Calculated properties

Sr3SnGe5P6 [Cm] (lattice fixed to that of Ca3SnGe5P6) was studied in N12-SX (remark: doubtful: so small a gap may close between the k-points), where its computed band gap equals 0.02 eV.
Zr3S3Se2Te [P3m1] was studied in r²SCAN+D3(BJ), where its lattice constant a equals 3.750 Å, its lattice constant c equals 18.39 Å, its density equals 4.860 g/cm³ and its mean distance to the nearest neighbour equals 2.641 Å.
Within PBEsol0, BaPbTi2O6 [Amm2] is found to have a computed band gap of 3.76 eV.
Within r2SCAN, Ni2CuSn [P4/mmm] (on the lattice of Pd2CuSn) is found to have a bulk modulus of 62 GPa.
Within HISS+SOC, Pb3Cd2S5 [I4/mmm] is found to have an electron effective mass of 0.22 m_e.
Within r2SCAN, Hf2Ir2CoNiAl2 [P-4m2] (ε_[100] = +1%, uniaxial) is found to have a volume of 14.8 Å³/atom.
Within rSCAN, LiBSe2 [I-42d] (uniaxial ε_[001] = -1.5%, ε_⊥ = 0) is found to have an electron effective mass of 0.40 m_e.
YFe2C6 [P6/mmm] (lattice fixed to that of YFe2O6) was studied in r2SCAN, where its density of states within about 0.2 eV of the Fermi level equals 0.388 states/eV per atom, its spin polarisation near the Fermi level equals 16.06 % and its largest spin moment on one atom equals 3.213 μB.